The etch step (*N)SiF3 + HF(g) → *NH + SiF4(g) (HF breaking the last Si-N back bond; once the site has reacted with 2 HF; the site also has a dative bond) on β-Si3N4(0001) with 6.0 × 10^14 cm⁻² NH2 and 6.0 × 10^14 cm⁻² NH (surface area of 1.50 nm² per cell) was studied in rev-vdW-DF2//r2SCAN+rVV10 (remark: not checked against measurements; other bonds change too; the reference surface relaxed to a lower form), where its reactant adsorption energy before reaction (negative means binding) equals -0.76 eV and its E_rxn, isolated reactants to isolated products equals -0.62 eV.
Within HSE06-D3(BJ)//r2SCAN+rVV10, the reaction O-WF4(OH)* + H2O → O-WF3(OH)2* + HF (co-reactant's ligand exchange; following O-H* + WF6 → O-WF5* + HF and then O-WF5* + H2O → O-WF4(OH)* + HF; the grafted W is bonded to one O of the surface) on α-cristobalite SiO2(101) with a single-silanol density of 4.9 nm⁻² (in-plane supercell area of 1.63 nm²) (remark: not checked against measurements) is found to have an E_ads before reaction (negative = bound) of -0.83 eV, an E(separated products) − E(separated reactants) of 0.26 eV, a reaction energy from separated reactants to separated products at the most favorable site found of 0.19 eV, a relative energy of the adsorbed product state before desorption (separated reactants = 0) of -0.23 eV and an energy required to desorb the gaseous product of 0.49 eV.
Within RPBE//r2SCAN+rVV10, the reaction GeH4(g) + Cl* → GeH3* + HCl(g) (exchange with a surface group; the two bonds swap partners) at a surface Ge atom on Cl-covered Ge(001)-2×1 (2.56 nm² cell) (remark: not checked against measurements) is found to have a reactant adsorption energy (negative if bound) of 0.20 eV, an energy of reaction between isolated reactants and isolated products of 0.14 eV, an energy change from separated reactants to products still adsorbed on the surface of 0.79 eV and a ΔE_des of the gaseous product of -0.64 eV.
The etch step (*Si)3SiCl + Br2(g) → (*Si)2SiBrCl + *SiBr (Br2 breaking the Si-Si back bond) on Si(111), with one Cl on each top Si atom (1.15 nm² cell) was studied in RPBE//r2SCAN+rVV10 (remark: not checked against measurements), where its reactant adsorption energy before reaction (negative means binding) equals 0.11 eV.